Simulation summary

HSE06 ΔSCF on r2SCAN+rVV10 geometries gives a C atom (in C4H11NSi; bonded to 3 H and Si) of the adsorbed product of the step O-SiMe2(NMe2)* + H → O-SiMe(NMe2)(CH2)* + H2 (earlier: SiMe2(NMe2)2 binds at O-H and loses NMe2 as HNMe2) on α-cristobalite SiO2(101) with 4.9 single silanols per nm² (coverage 0.61 per nm²) (remark: its lab check passed, but had no case like this; the product may have lower forms) a core-level C 1s binding energy (from the vacuum level of the adsorbate-free surface, calibrated to one measured line) of 290.00 eV.